Formula, Space group, System, Functional, Result
LaPd2Si3, P6/mmm, on the lattice of LaPd2Ga3, PET-OMat-S (machine-learned potential), lowest zone-center optical phonon frequency (negative if imaginary) 30.37 cm-1
MoN2Ta, P3m1, -, SevenNet-l3i5 (machine-learned potential), elastic modulus C44 95.15 GPa; isotropic Poisson ratio (VRH) 0.326; longitudinal sound velocity vl (polycrystalline) 6.202 km s⁻¹; transverse acoustic velocity vT in polycrystalline form 3.153 km s⁻¹; θD from the mean sound velocity 479.7 K
MgHg2S3, P3m1, -, HSE06@PBE, calculated Eg (direct) 1.185 eV
InN2Sc, C2/m, under biaxial strain of +4.5% in the (001) plane, DFT (r2SCAN), hole effective mass mh* harmonically averaged over directions 0.602 m₀; ⟨σ∥⟩ (tension positive) 11.74 GPa